Computed values

## amorphous InGaZnO_x (In/Ga/Zn molar ratio 4/2/3), O atom (bonded to 4 In; 2.40 Å from the defect) at an O vacancy holding one H (charge +1; as H on metal; the missing O was bonded to 3 In; nearest metals In at 2.0 Å, In at 2.5 Å, Zn at 2.8 Å, In at 2.9 Å and In at 3.3 Å)
DFT-r2SCAN results
remark: such values missed their lab check; a learned potential made the glass
¹⁷O NMR quadrupolar coupling parameter C_Q: 2.79 MHz
quadrupole asymmetry parameter η: 0.74

## MoOBr3⁻ + Br dissociation channel of electron attachment to an isolated MoOBr4 molecule
B2GP-PLYP-D3(BJ)//ωB97X-D3(BJ) results
remark: not checked against measurements
0 K thermochemical limit for the reaction: -1.35 eV

## Si0.5Ge0.5(100)-(2×1) with one H on each dimer atom, after exchanging 6.5 H per nm² for Cl, removal of one surface atom as GeCl4(g), 1.23 nm² cell
HSE06//r2SCAN+rVV10 results
remark: not checked against measurements; an upper bound; one random arrangement of the alloy
energy of removal at the most favourable site found, using surface ligands where any are needed: 6.33 eV

## amorphous In-Ga-O with In:Ga = 3:1, In atom (with a share of the trapped electrons; neighbours O at 2.06, 2.16, 2.27 and 2.47 Å; nearest metal In at 2.80 Å; 3.88 Å from the defect) at interstitial H (charge -1; as a hydroxyl; nearest metals In at 2.7 Å, In at 2.7 Å, In at 2.7 Å, In at 2.8 Å and In at 2.9 Å)
LAK on r2SCAN geometries results
remark: such values missed their lab check, which had only other elements; a learned potential made the glass; it may ionize in a larger cell; metals trap two of the electrons, and in HSE06 such forms are almost never as stable as charge +1
C_Q(¹¹⁵In): -375 MHz
quadrupole asymmetry parameter η: 0.78

## pristine tungsten (110) substrate, Cl atom (bonded to 3 W of the surface; one of 3 alike) of reacted Si(nPr)Cl3 (split into C3H7Si (on W) and 3 × Cl (on W)), coverage 0.88 per nm²
PBEsol ΔSCF on r2SCAN+rVV10 geometries results
remark: its lab check passed, but had no case like this; other products may be lower
Cl 2p3/2 core-level binding energy relative to EF (calibrated against one experimental peak): 199.70 eV

## [RuF2(H2O)4] in aqueous solution, octahedral, singlet
ωB97M-V/SMD//B3LYP-D4 with no outer waters results
Wiberg bond order of the Ru–F bond: 0.34
smallest Ru–O(water) Wiberg bond index (WBI): 0.26
Ru–H₂O Wiberg bond order (highest value): 0.28

## low-density amorphous InGaZnO4 (5.24 g/cm³), Zn atom (with a share of the trapped electrons; neighbours O at 1.95 and 2.27 Å; H at 1.75 Å; nearest metal Ga at 2.32 Å; 1.75 Å from the defect) at an O vacancy holding one H (charge -1; as H on metal; the missing O was bonded to 1 In and 2 Zn; nearest metals Zn at 1.9 Å, In at 2.4 Å, Zn at 2.8 Å, Ga at 3.2 Å and Ga at 3.4 Å)
DFT-r2SCAN results
remark: such values missed their lab check; a learned potential made the glass; metals trap two of the electrons, and in HSE06 such forms are almost never as stable as charge +1; the sign means little, as η is near 1
⁶⁷Zn quadrupole coupling C_Q (eQV_zz/h): 33.5 MHz
quadrupole asymmetry parameter η: 0.94

## gas-phase DI channel e⁻ + SnF4(OH2) → 2e⁻ + SnF3(OH2)⁺ + F
PBE0-D3(BJ)//ωB97X-D3(BJ) results
remark: not checked against measurements
0 K thermochemical limit for the reaction: 12.84 eV

## amorphous In-Ga-O with In:Ga = 1:1, In atom (bonded to 4 O; 3.57 Å from the defect) at an O vacancy (charge 0; the missing O was bonded to 3 In; nearest metals In at 1.8 Å, In at 2.0 Å, In at 2.0 Å, Ga at 3.2 Å and In at 3.6 Å)
HSE06 on r2SCAN geometries results
remark: such values missed their lab check, which had only other elements; a learned potential made the glass; the sign means little, as η is near 1
C_Q(¹¹⁵In): 304 MHz

## aqueous cleavage of the Si-O bond of Si(CH2Cl)(OH)2-OSiH3 (a cluster model of a low-k film or a silane's monolayer) by OH⁻, 3 further explicit waters, etchant at 1 mol/L, associative path
PBE0-D3(BJ)/SMD//B3LYP-D4 results
remark: this method missed its lab check
effective activation Gibbs energy at 25 °C (maximum rise above the lowest preceding minimum, reactants included): 59.6 kJ/mol
per-bond log10 TST rate (rate in s⁻¹) for 1 M etchant at T = 25 °C: 2.3

## nitrogen incorporated in place of oxygen in an amorphous oxide of In, Ga and Zn in the atomic ratio 1:2:1, at an O site originally bonded to Ga at 1.88 Å, Ga at 1.93 Å, Ga at 1.98 Å
HSE06 (relaxed in HSE06) results
remark: a learned potential made the glass; not checked against measurements, and a related check on crystals missed; one site in one model; includes a lasting rearrangement of the glass
effective electron–electron correlation energy U: -0.60 eV

## gas-phase dissociation Hf(NH2)3(NMe2) → Hf(NH2)2(NMe2) + NH2
B2GP-PLYP-D3(BJ)//ωB97X-D3(BJ) results
remark: not checked against measurements
bond dissociation energy (BDE) at 0 K: 4.58 eV

## gas-phase reaction Co(MeCp)(CO)2 + NH3 → Co(NH2)(CO)2 + MeCpH
transition-state theory on PBE0-D3(BJ) results
remark: not checked against measurements; the saddle lies below the separated products; a ground state's spin is unsure; the products need a change of spin; the barrier from the reactants' complex may be much higher
log10 k_eff (s⁻¹) per molecule at 100 Pa co-reactant pressure and 200 °C: -16.9
log10 k_eff (s⁻¹) per molecule at 100 Pa co-reactant pressure and 300 °C: -13.5
log10 k_eff (s⁻¹) per molecule at 100 Pa co-reactant pressure and 400 °C: -11.2

## amorphous HfO2 with 6.7 OH/nm², H2O adsorbed on a full inhibitor layer of chlorotrimethylsilane (bound by SiMe3Cl + H* → SiC3H9* + HCl; 2.5 per nm²), 1.19 nm² cell, gas at 10 Pa
transition-state theory on ωB97M-V//r2SCAN+rVV10 results
remark: r2SCAN+rVV10 missed its lab check on layers' densities and losses; one patch of a glass that a learned potential made
base-10 logarithm of the equilibrium fractional coverage of the intact adsorbate at 250 °C, without reactions: -3.0

## ordinary bond between two As atoms in the near-interface region of Al2O3 on (001)-oriented, As-terminated In0.5Ga0.5As, 1.2 Å into the In0.5Ga0.5As from interface 2, the lower As-terminated (001) face of In0.5Ga0.5As against Al2O3, at a site bonded to 1 Al + 1 As + 1 Ga + 1 In
DFT-HSE06 results
remark: one site in one model; shallow levels aren't counted; a lower state of another sort isn't counted
stable charge state for EF from EV to EC in In0.5Ga0.5As: 0.00 e

## dissociative electron ionisation of an isolated TiCl3(NC4H8) molecule into TiCl3⁺, neutral NC4H8 and 2 outgoing electrons, ligand: pyrrolidino
ωB97M-V//ωB97X-D3(BJ) results
remark: not checked against measurements
0 K thermochemical limit for the reaction: 12.08 eV